[r²SCAN+U] FeCuYBaO5 in No. 99: volume per atom = 13 Å3/atom
[r2SCAN] LaTiO2N in P1: volume per atom = 12 Å3/atom